Simulation summary

Crystal; Functional; Barrier height for electrons going from β-Al₀.₇₅In₀.₅Ga₀.₇₅O₃ to β-Al₁.₂₅In₀.₂₅Ga₀.₅O₃ [eV]; Calculated E_g(β-Al₀.₇₅In₀.₅Ga₀.₇₅O₃) [eV]; Calculated E_g(β-Al₁.₂₅In₀.₂₅Ga₀.₅O₃) [eV]
β-Al0.75In0.5Ga0.75O3/β-Al1.25In0.25Ga0.5O3 on β-Al1.25In0.25Ga0.5O3(010); a dielectric-dependent hybrid + SOC; 0.862; 4.94; 6.03